compound & symmetry & functional & formation energy [eV per atom] \\
\hline
CuPtSe3 & C2/m & DFT (r2SCAN) & -0.29 \\
LaN2P & C2/c, no. 15 & DFT (r2SCAN) & -1.16 \\
Mn3FeN & Pm-3m & DFT (r2SCAN) & -0.25 \\
CuAu8Ga2 & C2/m & DFT (r2SCAN) & -0.05 \\
As3Ni4RhY2 & P-4m2, no. 115 & DFT (r2SCAN) & -0.76 \\
Ti3MnPd12 & P4/mmm & DFT (r2SCAN) & -0.60 \\
AsTe4V & C2/m, no. 12 & r²SCAN+rVV10 & -0.19 \\
MnTe6Ti2 & C2/m, no. 12 & r²SCAN+rVV10 & -0.67 \\
SrCuHg2F8 & P-1 & DFT (r2SCAN) & -2.29 \\
Laves phase Bi2K & - & r²SCAN+rVV10 & -0.36 \\
Sb3Te & R-3m, no. 166 & r²SCAN+rVV10 & 0.03 \\
Ca2CuGe3 & Pmm2 & DFT (r2SCAN) & -0.55 \\
KO2Pt & Cmcm, no. 63 & DFT (r2SCAN) & -1.06 \\
As2Ge2Zr5 & Cmce, no. 64 & DFT (r2SCAN) & -1.10 \\
Co6Ge5Y3 & Pmmn, no. 59 & DFT (r2SCAN) & -0.48 \\
BaLuCuTe2Se & Cmcm & r²SCAN+rVV10 & -1.55 \\
CSi3Yb5 & P63/mcm, no. 193 & DFT (r2SCAN) & -0.48 \\
At3Br3Zr2 & P-62m, no. 189 & r²SCAN+rVV10 & -1.20 \\
C14H10Cl4 & P21, no. 4 & r²SCAN+rVV10 & -0.07 \\
Ca2CuP & P21/m, no. 11 & DFT (r2SCAN) & -0.78 \\
BaCaZn2Ga2 & P-3m1 & DFT (r2SCAN) & -0.46 \\
CoMnO4 & P2/m, no. 10 & r²SCAN+U+rVV10 & -1.28 \\
Ag2Br8Po & C2/m, no. 12 & r²SCAN+rVV10 & -0.34 \\
CrGa6La2 & Fm-3m, no. 225 & DFT (r2SCAN) & -0.59 \\